compound, space group, system, method, remark, result
ordered GaSe0.5S0.5, #187, -0.8% uniaxial deformation along [1-100], MACE-MPA-0+D3(BJ) (machine-learned potential), -, total energy per atom referenced to zero strain 0.446 meV per atom; axial stress under uniaxial loading (tensile positive) -0.761 GPa
HfZr2TiO8, P-42m, "+1.5% uniaxial strain along [001], other dimensions held", SevenNet-l3i5 (machine-learned potential), -, total energy per atom referenced to zero strain 2.769 meV per atom; axial stress under uniaxial loading (tensile positive) 5.190 GPa
Zn2AsI, #160, "under biaxial strain of +2% in the (0001) plane, other dimensions fixed", PBEsol, -, total energy per atom referenced to zero strain 7.322 meV per atom; mean in-plane stress σ∥ (positive = tensile) 2.219 GPa
ordered CuIn0.5Al0.5Te2, #82, "uniaxial [110] strain of +2.4%, laterally clamped", LDA, doubtful: it includes the strain energy of another functional's geometry, total energy per atom referenced to zero strain 10.73 meV per atom